Simulation summary

Rh₄PdPt₃ [C2/m] by r²SCAN => g(E_F) 1.66 per eV per atom
Rb₂NiAuBr₆ [I4/mmm] by HSE06 => calculated minimum direct energy gap 1.03 eV
KTl₂InBr₆ [R-3] by HSE06 => calculated minimum direct energy gap 3.85 eV, calculated electronic band gap E_g with SOC included 3.66 eV, calculated E_g^dir (with SOC) 3.81 eV
CuGa₅ [Cmmm] by r²SCAN => lightness in the CIE L*a*b* color space 93, a* 0.00, CIELAB b* (+ yellow, − blue) 0.00, C* value in CIELAB color space 0.00
AcAg₂BS₄ [I222] by r²SCAN => shortest B–S bond length 1.94 Å, shortest Ag–S bond length 2.54 Å, shortest Ac–S bond length 3.10 Å
Sr₂MgRhZn₆ [R-3m] by r²SCAN => interband part of Im ε(ω) at a photon energy of 3 eV 7.5, interband part of Im ε(ω) at a photon energy of 5 eV 4.0
LaCeCu₂Ge₂ [P-3m1] by r²SCAN => g(E_F) 0.23 per eV per atom
Ru₂FeSi [P4/mmm] by r²SCAN => bulk resistivity times mean free path along the axis where the product is largest 59.5 ×10⁻¹⁶ Ω m²
TiNi3Al2 [P-3m1] by r²SCAN => average QTAIM charge of Ti 1.41 e, average QTAIM charge of Ni -1.61 e, average QTAIM charge of Al 1.70 e
Sr₄Fe₃MoO₁₂ [Im-3m] by r2SCAN+U => pressure coefficient of the band gap dE_g/dP -13.7 meV/GPa, calculated band gap volume deformation potential 2.24 eV, volume dependence of the magnetic moment, ∂ln m/∂ln V 0.09, bulk modulus 164 GPa
Bi₂CuS₃ [P-1] by r2SCAN+rVV10 => formation energy from the elements -0.25 eV per atom
Ti₄CuAu₃ [P4mm] by r²SCAN => unscreened intraband plasma energy 3.49 eV, unscreened plasma energy (minimum over polarisation directions) 2.74 eV, position of the lowest plasmon resonance 13.10 eV, opaque-surface solar absorptance α_sol 44 %, daylight transmission at 10 nm thickness 18 %, bandwidth of hyperbolic dispersion 0.00 eV
Sr2Rh4Sn3 [Cmce] by r²SCAN => g(E_F) 0.41 per eV per atom
Y₂FeRhAl₄ [Amm2] by r²SCAN => number of electrons in occupied 3p states per Al atom 2.3, mean energy of the filled aluminum 3p states measured from the Fermi level -2.76 eV
Sr₄RhTi₃O₁₂ [C2/m] by r²SCAN => saturation magnetization 0.049 T, spin polarisation at the Fermi level -100 %
ordered Rb₀.₅Na₀.₅RuO₄ [P2/c] by r²SCAN => shortest Ru–O bond length 1.72 Å, shortest Na–O bond length 2.40 Å, shortest Rb–O bond length 2.83 Å